{"formula": "YPdAs", "sg": "Pnma", "xc": "HSE06 with spin-orbit coupling", "E_inv (HSE06, negative for inverted bands) [eV]": -0.78}